First-principles data

formula & system & functional & remark & result \\
\hline
otherwise H-terminated Si(110) & reaction SiH3CH3(g) → SiH2CH3* + H* (dissociative adsorption; SiH2CH3 goes to the Ge atom and H to the Si atom) at two bonded surface atoms (bare Si and bare Ge), 1.25 nm² surface cell & transition-state theory on r2SCAN+rVV10 & this method missed its lab check on barriers & common logarithm of the barrier-crossing frequency per free site, in s⁻¹, from the gas at 1 Torr and 400 °C 1.4; common logarithm of the barrier-crossing frequency per free site, in s⁻¹, from the gas at 1 Torr and 600 °C 1.5; common logarithm of the barrier-crossing frequency per free site, in s⁻¹, from the gas at 1 Torr and 800 °C 1.6; common logarithm of the barrier-crossing frequency per free site, in s⁻¹, from the gas at 1 Torr and 1000 °C 1.7; log10 k (s⁻¹) for barrier crossing from the adsorbed state, 400 °C 9.0; log10 k (s⁻¹) for barrier crossing from the adsorbed state, 600 °C 9.8 \\
Cl-terminated Si(001)-(2×1) under +3.0% biaxial strain & reaction GeH4(g) + Cl* → H* + GeH3Cl(g) (exchange with a surface group; the two bonds swap partners) at a surface Si atom, 2.51 nm² surface cell & transition-state theory on r2SCAN+rVV10 & not checked against measurements & common logarithm of the barrier-crossing frequency per free site, in s⁻¹, from the gas at 1 Torr and 400 °C -7.9; common logarithm of the barrier-crossing frequency per free site, in s⁻¹, from the gas at 1 Torr and 600 °C -5.3; common logarithm of the barrier-crossing frequency per free site, in s⁻¹, from the gas at 1 Torr and 800 °C -3.6; common logarithm of the barrier-crossing frequency per free site, in s⁻¹, from the gas at 1 Torr and 1000 °C -2.4 \\
alpha-cristobalite SiO$_2$ (101) surface, single silanol coverage 4.9 /nm² & reaction O-Zr(NMe2)3* + NH3 → O-Zr(NH2)(NMe2)2* + HNMe2 (co-reactant's ligand exchange; following O-H* + Zr(NMe2)4 → O-Zr(NMe2)3* + HNMe2; the grafted Zr is bonded to one O and one OH of the surface), 1.63 nm² surface cell & transition-state theory on RPBE//r2SCAN+rVV10 & r2SCAN+rVV10 missed its lab check on barriers; a barrierless path may exist; a lower path may exist & common logarithm of the barrier-crossing frequency per free site, in s⁻¹, from the gas at 1 Torr and 100 °C -14.8; common logarithm of the barrier-crossing frequency per free site, in s⁻¹, from the gas at 1 Torr and 200 °C -11.4; common logarithm of the barrier-crossing frequency per free site, in s⁻¹, from the gas at 1 Torr and 300 °C -9.1; common logarithm of the barrier-crossing frequency per free site, in s⁻¹, from the gas at 1 Torr and 400 °C -7.5 \\
β-Si$_3$N$_4$(0001) with 6.0 surface NH$_2$ and 6.0 surface NH species per square nanometre & reaction N-SiH2Cl* + N2H4 → N-SiH2(NHNH2)* + HCl (co-reactant's ligand exchange; following N-H* + SiH2Cl2 → N-SiH2Cl* + HCl; the grafted Si is bonded to one NH of the surface), 1.50 nm² surface cell & transition-state theory on r2SCAN+rVV10 & this method missed its lab check on barriers; the products lie above the transition state & common logarithm of the barrier-crossing frequency per free site, in s⁻¹, from the gas at 1 Torr and 100 °C -1.0; common logarithm of the barrier-crossing frequency per free site, in s⁻¹, from the gas at 1 Torr and 200 °C -0.7; common logarithm of the barrier-crossing frequency per free site, in s⁻¹, from the gas at 1 Torr and 300 °C -0.5; common logarithm of the barrier-crossing frequency per free site, in s⁻¹, from the gas at 1 Torr and 400 °C -0.4; log10 k (s⁻¹) for barrier crossing from the adsorbed state, 100 °C 4.4; log10 k (s⁻¹) for barrier crossing from the adsorbed state, 200 °C 5.8 \\
2×2-reconstructed GaN(0001) surface with N adatoms and H coverage & reaction In(CH3)3(g) + H* → In(CH3)2* + CH4(g) (exchange with a surface group; the molecule's C atom bonds to the surface group's H atom, and the rest of the molecule stays on the surface) at a surface N adatom, 1.05 nm² surface cell & transition-state theory on ωB97M-V//r2SCAN+rVV10 & not checked against measurements & common logarithm of the barrier-crossing frequency per free site, in s⁻¹, from the gas at 1 Torr and 700 °C -2.3; common logarithm of the barrier-crossing frequency per free site, in s⁻¹, from the gas at 1 Torr and 900 °C -1.7; common logarithm of the barrier-crossing frequency per free site, in s⁻¹, from the gas at 1 Torr and 1100 °C -1.2; log10 k (s⁻¹) for barrier crossing from the adsorbed state, 700 °C 4.7; log10 k (s⁻¹) for barrier crossing from the adsorbed state, 900 °C 6.0; log10 k (s⁻¹) for barrier crossing from the adsorbed state, 1100 °C 6.9 \\
(01$\bar{1}$2) surface of α-AlF$_3$ at its pentacoordinate site & ligand transfer F* + SiHCl(CH3)2 → Cl* + SiHF(CH3)2, which hands Cl to a top Al atom (originally bonded to 5 F), 1.92 nm² surface cell & transition-state theory on RPBE//r2SCAN+rVV10 & r2SCAN+rVV10 missed its lab check on barriers; the products lie above the transition state & log10 of the gas-surface reaction rate per open site in s⁻¹ at 1 Torr and 150 °C, gas phase as the initial state -9.5; log10 of the gas-surface reaction rate per open site in s⁻¹ at 1 Torr and 250 °C, gas phase as the initial state -7.7; log10 of the gas-surface reaction rate per open site in s⁻¹ at 1 Torr and 350 °C, gas phase as the initial state -6.5 \\
strained Si$_{0.75}$Ge$_{0.25}$(001)-(2×1):H, lattice-matched in plane to Si (strain −1.0%) & reaction SiH4(g) + H* → SiH3* + H2(g) (exchange with a surface group; the molecule's Si atom gives one of its own H atoms to the leaving group, and takes the surface's) at a surface Si atom, 2.36 nm² surface cell & transition-state theory on ωB97M-V//r2SCAN+rVV10 & not checked against measurements; one random arrangement of the alloy & common logarithm of the barrier-crossing frequency per free site, in s⁻¹, from the gas at 1 Torr and 400 °C -12.0; common logarithm of the barrier-crossing frequency per free site, in s⁻¹, from the gas at 1 Torr and 600 °C -8.1; common logarithm of the barrier-crossing frequency per free site, in s⁻¹, from the gas at 1 Torr and 800 °C -5.5; common logarithm of the barrier-crossing frequency per free site, in s⁻¹, from the gas at 1 Torr and 1000 °C -3.8; log10 k (s⁻¹) for barrier crossing from the adsorbed state, 400 °C -5.0; log10 k (s⁻¹) for barrier crossing from the adsorbed state, 600 °C -0.8 \\
amorphous InGaZnO$_4$ with an OH coverage of 6.9 nm⁻² & etch step HF(g) → F (on 1 Ga) + H (on 1 O) (HF splitting its H-F bond, starting over Ga and O), 1.16 nm² surface cell & transition-state theory on HSE06-D3(BJ)//r2SCAN+rVV10 & not checked against measurements; one patch of a glass that a learned potential made; the surface is metastable, as it has a lower form & log10 of the gas-surface reaction rate per open site in s⁻¹ at 1 Torr and 600 °C, gas phase as the initial state 4.9; log10 k (k in s⁻¹) at 25 °C, starting from the adsorbed state 6.8; log10 k (k in s⁻¹) at 250 °C, starting from the adsorbed state 9.3; log10 k (k in s⁻¹) at 600 °C, starting from the adsorbed state 10.7 \\
fluorinated m-HfO$_2$($\bar{1}$11), F areal density 18.3 × 10¹⁴ cm⁻² & ligand transfer F* + B(CH3)3 → CH3* + BF(CH3)2, which hands CH3 to a top Hf atom (originally bonded to 5 F and 3 O), 1.31 nm² surface cell & transition-state theory on r2SCAN+rVV10 & this method missed its lab check on barriers; the starting site has a lower form; the surface is metastable, as it has a lower form & log10 of the gas-surface reaction rate per open site in s⁻¹ at 1 Torr and 150 °C, gas phase as the initial state -12.2; log10 of the gas-surface reaction rate per open site in s⁻¹ at 1 Torr and 250 °C, gas phase as the initial state -9.9; log10 of the gas-surface reaction rate per open site in s⁻¹ at 1 Torr and 350 °C, gas phase as the initial state -8.4; log10 k (k in s⁻¹) at 150 °C, starting from the adsorbed state -4.9; log10 k (k in s⁻¹) at 250 °C, starting from the adsorbed state -1.9; log10 k (k in s⁻¹) at 350 °C, starting from the adsorbed state 0.1 \\
4H-SiC(0001) with H on all other sites & reaction C2H2(g) → C2H2* (addition to dangling bonds; one C atom bonds to the bare site) at a bare Si atom, with an H-terminated Si neighbour, 0.98 nm² supercell & transition-state theory on ωB97M-V//r2SCAN+rVV10 & r2SCAN+rVV10 missed its lab check on barriers & common logarithm of the barrier-crossing frequency per free site, in s⁻¹, from the gas at 1 Torr and 1100 °C 4.3; common logarithm of the barrier-crossing frequency per free site, in s⁻¹, from the gas at 1 Torr and 1350 °C 4.3; common logarithm of the barrier-crossing frequency per free site, in s⁻¹, from the gas at 1 Torr and 1600 °C 4.4 \\
LaF3(0001) & ligand transfer F* + TiCl4 → Cl* + TiFCl3, which hands Cl to a top La atom (originally bonded to 9 F), 1.33 nm² cell & transition-state theory on rev-vdW-DF2//r2SCAN+rVV10 & r2SCAN+rVV10 missed its lab check on barriers; a higher saddle may lie on the way; other bonds change too; the products lie above the transition state; the saddle may be that of another motion & log10 of the gas-surface reaction rate per open site in s⁻¹ at 1 Torr and 350 °C, gas phase as the initial state 4.2; log10 k (k in s⁻¹) at 150 °C, starting from the adsorbed state 7.2; log10 k (k in s⁻¹) at 250 °C, starting from the adsorbed state 8.1; log10 k (k in s⁻¹) at 350 °C, starting from the adsorbed state 8.8 \\
(2×1) phase of H-covered Ge(001) & reaction Si3H8(g) + H* → SiH3* + Si2H6(g) (exchange with a surface group; the molecule's Si atom gives one of its own H atoms to the leaving group, and takes the surface's) at a surface Ge atom, 2.56 nm² surface cell & transition-state theory on ωB97M-V//r2SCAN+rVV10 & not checked against measurements; a higher saddle may lie on the way & common logarithm of the barrier-crossing frequency per free site, in s⁻¹, from the gas at 1 Torr and 300 °C -11.0; common logarithm of the barrier-crossing frequency per free site, in s⁻¹, from the gas at 1 Torr and 400 °C -9.2; common logarithm of the barrier-crossing frequency per free site, in s⁻¹, from the gas at 1 Torr and 500 °C -7.8; log10 k (s⁻¹) for barrier crossing from the adsorbed state, 300 °C -4.0; log10 k (s⁻¹) for barrier crossing from the adsorbed state, 400 °C -1.5; log10 k (s⁻¹) for barrier crossing from the adsorbed state, 500 °C 0.3 \\